{"compound": "Sr2ZnO3", "space_group": "Immm", "system": "S(O) center (next to 1 Zn), 1/15 substitution", "method": "r2SCAN+D4", "computed widest gap near the Fermi level [eV]": 1.545, "computed gap between filled and empty levels [eV]": 1.545}